crystal & symmetry & system & theory & result \\
\hline
cubic CaY$_{2}$O$_{4}$ & Fd$\bar{3}$m & - & PBEsol & lowest optical phonon at the zone centre (negative if imaginary) 91.50 cm⁻¹; mean electronic relative permittivity 3.776; long-wavelength refractive index (mean over directions) 1.943; birefringence (extraordinary less ordinary index) 0.000 \\
L12 MnPt$_{3}$ & - & +2% biaxial (111) strain at constant perpendicular cell length & MACE-MPA-0 (machine-learned potential) & lowest optical phonon at the zone centre (negative if imaginary) 99.54 cm⁻¹ \\